Simulation summary

With r2SCAN+D3(BJ), we obtain for the (100) surface of BaAuIn3 [I4mm] (4.7 Å film) a vacuum work function of 3.60 eV.

With r2SCAN+rVV10, we obtain for a (101̄0)-oriented surface of Mg₄NiAu₂ [R3̄m] (3.9 Å film) a vacuum work function of 3.57 eV.

With WC, we obtain for a (001)-oriented surface of La₅Pt₂ [C2/c] (7.2 Å film) a vacuum work function of 2.14 eV.

With r2SCAN+rVV10, we obtain for a (112̄0)-oriented surface of Sr₂NiCu₃Si₂ [P3m1] (6.1 Å film) a vacuum work function of 3.49 eV.

With DFT-LDA, we obtain for a (001)-oriented surface of NaReF₆ [Fm3̄m] (8.4 Å film) a vacuum work function of 6.11 eV.

Calculations on the (110) surface of TaRh2Al [P4/mmm] (6.1 Å film) with r2SCAN+SOC yield a vacuum work function of 4.66 eV.

With PBEsol+SOC, we obtain for a (112̄0)-oriented surface of Fe₃Ga₂ [R3̄m] (4.0 Å film) a vacuum work function of 4.54 eV.

With rVV10, we obtain for a sheet of SbTeCl [P3m1] (3 layers) (remark: doubtful) a vacuum work function of 6.93 eV.